DFT results

PtInGa in F-43m, neutral Pt-on-In antisite defect, 24 atoms per supercell, pure elements as reference; DFT (PBEsol); energy of formation 0.56 eV
Zr$_4$CN$_3$ in R-3m, neutral C vacancy, 32 atoms per supercell, pure elements as reference; DFT (PBE); energy of formation 1.71 eV
CdZnO$_2$ in P3m1, neutral Zn vacancy (site 3 of 3), 36 atoms per supercell, pure elements as reference; DFT-LDA (remark: doubtful: it includes the strain energy of another functional's geometry); energy of formation 6.08 eV
Ca$_2$Mg$_4$AsBi$_3$ in P3m1, neutral Bi vacancy (site 3 of 3), 30 atoms per supercell, pure elements as reference; PET-OMat-S+D3(BJ) (machine-learned potential); energy of formation 2.37 eV
HfPtS$_4$ in C2/m, neutral Hf vacancy, 36 atoms per supercell, pure elements as reference; r2SCAN+D3(BJ); energy of formation 7.82 eV
BiInSe$_3$, neutral In-on-Bi antisite defect in a sheet, 35 atoms per supercell, pure elements as reference; r2SCAN meta-GGA (remark: doubtful: it includes the strain energy of another functional's geometry); energy of formation -0.65 eV
RuNiAl2 in P4/mmm, neutral Ru-on-Ni antisite, 32-atom cell, from the pure elements; MACE-MPA-0 (machine-learned potential); energy of formation 0.01 eV
GeSb2STe3 in R3m, neutral Ge vacancy, 28-atom cell, from the pure elements; DFT-LDA; energy of formation 1.18 eV